Formula	Symmetry	Theory	Result
SbNS$_{2}$F$_{6}$	C2/m	r2SCAN+D4	density 3.18 g/cm³; energy above competing phases 65 meV/atom
Li$_{3}$AgF$_{6}$	R-3	r2SCAN meta-GGA	energy of formation -2.34 eV/atom